Compound; Symmetry; Case; Method; Remark; Result
Ag7Pd2; No. 189; Li atom occupying an Ag lattice site (13-fold site), 1 of 21 replaced; SOGGA; doubtful: it includes the strain energy of another functional's geometry; substitution energy -0.49 eV
Ca3Cu7Zn2; R-3m; -; DFT-LDA; -; density of states within about 0.4 eV of the Fermi level 0.469 states/eV per atom
In3Se2S2; No. 12; -; r2SCAN+D3(BJ)-ATM; -; theoretical band gap 0.00 eV
Bi2Hf4AsP; No. 164; -; r²SCAN; -; density of states within about 0.4 eV of the Fermi level 0.277 states/eV per atom
AlPt2Hf2Sb; No. 122; (110) face, 8.8 Å thick film; r²SCAN; -; work function 4.11 eV
Al4Co3Mn; No. 123; neutral Mn on the Co site (site 1 of 2), 32-site supercell, all Δμ = 0 relative to the elemental phases; GGA-PBEsol; -; formation energy 1.00 eV
AgSnBi; I4mm; -; GGA-PBEsol; -; "lattice constant a 3.359 Å; lattice constant c 12.95 Å; density 9.899 g/cm³; mean distance to the nearest neighbour 3.030 Å; shortest distance between two atoms 2.989 Å"
LiH3O2; C2/m; -; r2SCAN+D3(BJ); doubtful; hole mass (harmonic mean over directions) 3.193 m_e
L12 GaFe3; No. 221; Be atom occupying a Fe lattice site, x_Be = 16.7%; GGA-PBEsol; -; "density of states within about 0.4 eV of the Fermi level 0.679 states/eV per atom; spin polarisation near the Fermi level -43.94 %; net spin moment of the cell 10.12 μB; largest spin moment on one atom 2.108 μB"
Sn3O4; No. 14; Se atom occupying a Sn lattice site (6-fold site), 1 of 12 replaced; HSE; doubtful: it includes the strain energy of another functional's geometry; substitution energy 5.24 eV
InGa4AsSb4; Imm2; (100) surface, 8.7 Å film; HSE; -; theoretical smallest direct gap 1.282 eV
Ni5YB2; No. 71; Hf atom occupying an Y lattice site, 1 of 4 replaced; vdW-DF3-opt1; -; density of states within about 0.4 eV of the Fermi level 0.515 states/eV per atom
Y2MgGeO6; No. 148; neutral Mg monovacancy, 40-site supercell, all Δμ = 0 relative to the elemental phases; GGA-PBEsol; -; formation energy 8.50 eV
BaPtZn; P-6m2; (11-20) surface, 13.2 Å film; GGA-PBEsol; -; work function 2.95 eV
PtNbSi; No. 62; (110) face, 4.9 Å thick film; GGA-PBEsol; -; work function 4.77 eV
GaIn3Co8Fe4; No. 221; -; OFR2; doubtful: it includes the strain energy of another functional's geometry; energy of mixing from FeCo2Ga and FeCo2In in the Fm-3m structure 5.525 meV/atom
Bi2TiZr6; No. 189; Hf atom occupying a Zr lattice site (14-fold site), x_Hf = 16.7%; HSE; -; density of states within about 0.4 eV of the Fermi level 0.519 states/eV per atom
Pb5SnS3TeSe2; No. 8; -; GGA-PBEsol; -; "onset of strong absorption (10 per μm) 1.106 eV; reflectance at 589 nm 58.73 %; refractive index at 589 nm 5.650; extinction coefficient at 589 nm 3.245; refractive index at 193 nm 1.143; extinction coefficient at 193 nm 1.546"
Ga2In2AsSb3; No. 156; Se atom occupying an As lattice site, 1 of 4 replaced; DFT-LDA; doubtful; "net spin moment of the cell 0.371 μB; largest spin moment on one atom 0.051 μB"
AgCuNa4Cs2O4; No. 65; -; HSE; -; "median energy of the optical transitions 7.359 eV; energy of mixing from CsNa2CuO2 and CsNa2AgO2 in the I4/mmm structure 2.910 meV/atom"
Au2NaKSe2; No. 38; neutral Au on the K site, 24-site supercell, all Δμ = 0 relative to the elemental phases; BLYP; doubtful: it includes the strain energy of another functional's geometry; formation energy 1.99 eV
ZnHgMgS3; No. 156; Ag atom occupying a Hg lattice site (site 2 of 2), 1 of 6 replaced; DFT-LDA; doubtful: the moment doesn't fit the electron count, so bands are partly filled on this k-mesh; "net spin moment of the cell 0.535 μB; largest spin moment on one atom 0.077 μB"
AlAg2; No. 11; (010) face, 8.9 Å thick film; HSE; -; work function 4.12 eV
Ti6Ru5Ir; Immm; (001) surface, 19.4 Å film; optB88-vdW; doubtful: it includes the strain energy of another functional's geometry; surface energy 2.68 J/m2
SnCdNa2Br6; No. 146; neutral Br monovacancy (site 2 of 2), calculated in a cell of 30 atoms; r²SCAN; -; "net spin moment of the cell 1 μB; largest spin moment on one atom 0.337 μB"
Sr4CaS5; I4/mmm; (100) surface, 4.2 Å film; optB88-vdW; -; electron affinity 2.29 eV
Al2Mo3C; No. 213; (001) face, 6.8 Å thick film; r²SCAN; -; work function 4.31 eV
Cs2GeSeTe; No. 11; (010) face, 4.4 Å thick film; GGA-PBEsol; -; "mean distance to the nearest neighbour 2.829 Å; distance between the film's outermost nuclei 3.691 Å; shortest distance between two atoms 2.371 Å"
BiSbSeTe2; No. 166; ultrathin sheet, 1-layer slab; MS0; doubtful: it includes the strain energy of another functional's geometry; formation energy -0.18 eV/atom
beta-PbO2; P42/mnm; (100) surface, 5.0 Å film; GGA-PBEsol; -; ionization energy 7.75 eV
Pd7GaAs2; I4/mmm; Pb substituting for Ga, 1 in 5; r2SCAN-L; doubtful: it includes the strain energy of another functional's geometry; substitution energy 0.80 eV
CaCuO2; P4/mmm; Te substituting for Cu, 1 in 8; GGA-PBEsol; -; substitution energy 0.58 eV